Sb on Si's site near the interface of SiO2 on Si(001) (model 3), 1.2 Å from interface 2 in a-SiO2, coordinated by 4 O by HISS (remark: one site in one model; includes a wider rearrangement of the stack; not converged with the cell's size; the same calculation in HSE06 missed its lab check) -> ε(+1/0) − E_VBM, Si 0.63 eV, ε(0/-1) − E_VBM, Si 1.10 eV
an O vacancy near the interface of Al2O3 on Si(001), 2.3 Å into the amorphous Al2O3 from interface 2, the lower (001) face of Si against Al2O3, at a site bonded to 3 Al by r2SCAN meta-GGA (remark: one site in one model; one charge is only metastable; the glass itself may hold the carrier; includes a wider rearrangement of the stack; not converged with the cell's size; a lower structure may be missing; the same calculation in HSE06 missed its lab check) -> ε(+2/+1) − E_VBM, Si 0.92 eV
(V_O + H) complex near the interface of a HfO2/SiO2 stack on a Si(001) substrate (model 2), in amorphous SiO2, 1.0 Å from interface 1, where the upper (001) face of Si meets SiO2 by TASK (remark: one site in one model; one charge is only metastable; the same calculation in HSE06 missed its lab check) -> ε(0/-1) − E_VBM, Si 1.21 eV
a Si vacancy near the interface of Si4O5N2 on Si(001), 1.0 Å into the Si from interface 1, at a site bonded to 1 O + 3 Si by TASK (remark: one site in one model; one charge is only metastable; a nearby site is lower; a lower state of another sort isn't counted; not converged with the cell's size; the same calculation in HSE06 missed its lab check) -> ε(-1/-2) − E_VBM, Si 1.24 eV
H-decorated P_Si near the (001) Si–HfO2 interface, d = 8.5 Å into Si, interface 1: upper Si(001)/HfO2 by HISS (remark: one site in one model; a metastable level in HSE06; the passivant doesn't stay bonded at the defect; the same calculation in HSE06 missed its lab check) -> ε(+2/+1) − E_VBM, Si 0.58 eV, ε(+1/0) − E_VBM, Si 0.43 eV
H_i near the interfaces of the ZrO2/SiO2/Si(001) stack, 0.3 Å on the a-SiO2 side of interface 4, the lower (001) face of Si, +1 state bonded to 1 O, -1 state bonded to 1 Si by HSE06 hybrid DFT (remark: one site in one model; one charge is only metastable; its depth differs with its charge; this method missed its lab check) -> ε(0/-1) − E_VBM, Si -0.29 eV, Ec − E(0/-1), Si 1.42 eV, ε(0/-1) − E_VBM, a-ZrO2 3.01 eV, thermodynamic transition level (0/-1), energy below the conduction band minimum of amorphous ZrO2 2.05 eV, ε(0/-1) − E_VBM, a-SiO2 3.48 eV, thermodynamic transition level (0/-1), energy below the conduction band minimum of amorphous SiO2 3.99 eV
V_Si–H complex near the interface of Si3N4 on Si(001), 3.8 Å from interface 1 on the Si side by r2SCAN meta-GGA (remark: one site in one model; one charge is only metastable; a broken-symmetry spin state; the same calculation in HSE06 missed its lab check) -> ε(-1/-2) − E_VBM, Si 0.88 eV
H_i near the interfaces of the Hf0.5Zr0.5O2/SiO2/Si(001) stack, 0.7 Å into the amorphous SiO2 from interface 2, the first interface of SiO2 with Hf0.5Zr0.5O2, bonded to 1 O at charge +1, bonded to 1 Hf + 1 Zr at charge -1 by HSE06 hybrid DFT (remark: one site in one model; one charge is only metastable; the H stays a proton, with its electrons on the stack's own atoms; this method missed its lab check) -> ε(+1/0) − E_VBM, Si 1.61 eV, Ec − E(+1/0), Si -0.48 eV, ε(+1/0) − E_VBM, a-SiO2 5.14 eV, thermodynamic transition level (+1/0), energy below the conduction band minimum of amorphous SiO2 2.34 eV, ε(+1/0) − E_VBM, a-Hf0.5Zr0.5O2 4.71 eV, thermodynamic transition level (+1/0), energy below the conduction band minimum of amorphous Hf0.5Zr0.5O2 0.59 eV